1. FeSr2O2F2 (I4/mmm): PBEsol+DMFT calculated band gap 1.62 eV
2. PtAgKF6 (P312): DD-PBE0 calculated band gap 6.86 eV
3. CuCsS (P6_3/mmc): rSCAN calculated band gap 0.65 eV
4. HfSeH2 (R-3m), -2% biaxial strain in the (0001) plane: DD-r2SCANH calculated band gap 1.24 eV
5. SnGeSSe (Pmmn), at 1.5 GPa: r2SCAN meta-GGA calculated band gap 0.00 eV
6. plutonium(III) chloride (PuCl3) (P6_3/m), +4.5% biaxial strain in the (0001) plane, other dimensions held: HSE06 hybrid DFT (remark: doubtful) calculated band gap 0.00 eV
7. aluminium antimonate (AlSbO4) (P2/c): DD-RSH-CAM+SOC calculated band gap 5.91 eV
8. delafossite copper(I) aluminate (R-3m), +1% biaxial strain in the (10-10) plane: vdW-DF calculated band gap 1.95 eV
9. In4PAsSb2 (Pmm2): HSE06 hybrid DFT calculated band gap 0.31 eV
10. Au2P2SeS3 (Cm): HSE06+D3(BJ) calculated band gap 0.89 eV
11. Ga3Y6Cd2Si (I4mm): DFT-LDA calculated band gap 0.00 eV
12. AlGa4P3Sb2 (R3m), on the lattice of Ga4AlAs3Sb2: HISS calculated band gap 0.50 eV
13. AlGaCu2Se4 (I-4), +3.6% shear strain between [110] and [001]: DD-r2SCANH calculated band gap 1.78 eV; vs measured: unstrained CuAl0.5Ga0.5Se2 (alloy): band gap = 2.21 eV (single crystal, 10 K, from A exciton series, wavelength-modulated reflectivity)
14. ZrCo2Zn (Fm-3m): r2SCAN meta-GGA calculated band gap 0.00 eV
15. Al5Ir4Mo (P4/mmm): HSE06 hybrid DFT calculated band gap 0.00 eV
16. L10 NiMn: LDA (VWN) calculated band gap 0.00 eV; vs measured: NiMn (L1_0, P4/mmm): band gap = 0 eV (a metal, no gap)